Calculated properties

dissociative attachment of a free electron to an isolated AsI molecule producing As and I⁻ by B2GP-PLYP-D3(BJ)//ωB97X-D3(BJ) (remark: not checked against measurements) -> thermodynamic threshold energy at 0 K -0.85 eV